Formula, Symmetry, Theory, Remark, Result
Zn₂Cd₃HgO₆, P1, MACE-MPA-0+D3(BJ) (machine-learned potential), -, VRH shear modulus G 19.44 GPa; E_VRH 55.01 GPa; maximum zone-centre vibrational frequency of the computational cell 491.6 cm^-1; mixing energy relative to ZnCd₂O₃ and ZnHg₂O₃ in the Cc structure 0.921 meV/atom; νH 0.415; longitudinal sound velocity vl (polycrystalline) 4.369 km s⁻¹
PH₂F₃, Cmcm, optPBE-vdW, without LO-TO splitting, ω_max(Γ) 2575 cm^-1
TaPtSi, P63mc, r2SCAN+rVV10, -, electronic density of states near the Fermi level (within about 0.2 eV) 0.575 states/eV per atom
ZrRh₂Au, P4/mmm, rev-vdW-DF2, -, ΔHf -0.69 eV per atom